## TiIrO₄(010) slab [Cmmm], 9.8 Å film
DFT (PBE) results
average DOS within approximately ±0.2 eV of the Fermi level: 0.512 states/eV per atom

## Cr₃TaCN₃(11-20) slab [P3m1], 6.9 Å film
DFT (PBE) results
remark: doubtful
average DOS within approximately ±0.2 eV of the Fermi level: 0.684 states/eV per atom

## Hf₂TiC₃ [Immm]
DFT (PBE) results
average DOS within approximately ±0.2 eV of the Fermi level: 0.144 states/eV per atom

## Au₄Ag(001) slab [Immm], 22.1 Å film
DFT (PBE) results
average DOS within approximately ±0.2 eV of the Fermi level: 0.273 states/eV per atom

## MnP-type vanadium arsenide
DFT (PBEsol) results
average DOS within approximately ±0.2 eV of the Fermi level: 0.612 states/eV per atom

## ZrMoN₂(11-20) slab [P-6m2], 7.5 Å film
DFT (PBE) results
average DOS within approximately ±0.2 eV of the Fermi level: 0.711 states/eV per atom

## NbSe₂ (niobium diselenide) [P6₃/mmc]
vdW-DF-cx results
average DOS within approximately ±0.2 eV of the Fermi level: 0.921 states/eV per atom

## L10 PdPt(101) slab, 11.2 Å film
DFT (PBEsol) results
average DOS within approximately ±0.2 eV of the Fermi level: 1.929 states/eV per atom

## CuSnO₂ [P4mm], atomically thin sheet, 1 layer
r²SCAN+SOC results
remark: doubtful
average DOS within approximately ±0.2 eV of the Fermi level: 0.226 states/eV per atom

## TiMoSi2 [Pmn21], (100) surface, 3.9 Å film
DFT (r2SCAN) results
average DOS within approximately ±0.2 eV of the Fermi level: 0.728 states/eV per atom

## Pt₂GeSi [Pmma]
RPBE results
average DOS within approximately ±0.2 eV of the Fermi level: 0.182 states/eV per atom

## Ni (nickel), (0001)-oriented film, about 8 Å thick, with Pd for the outermost Ni
DFT (r2SCAN) results
average DOS within approximately ±0.2 eV of the Fermi level: 0.914 states/eV per atom
spin polarization near the Fermi level: -60.63 %
largest local spin magnetic moment μ_spin: 0.892 Bohr magnetons

## ZrLiSiAs(100) slab [P4/nmm], 7.3 Å film
DFT (PBEsol) results
average DOS within approximately ±0.2 eV of the Fermi level: 0.477 states/eV per atom

## Ru3Ir [Imm2], (100) surface, 5.4 Å film
DFT (PBEsol) results
average DOS within approximately ±0.2 eV of the Fermi level: 1.513 states/eV per atom

## Ta₂NbC₃(001) slab [Immm], 18.9 Å film
DFT (PBE) results
average DOS within approximately ±0.2 eV of the Fermi level: 0.368 states/eV per atom

## MnBi (manganese bismuth), (10-10)-oriented film, about 11 Å thick
WC results
average DOS within approximately ±0.2 eV of the Fermi level: 0.518 states/eV per atom
spin polarization near the Fermi level: -1.53 %
largest local spin magnetic moment μ_spin: 3.532 Bohr magnetons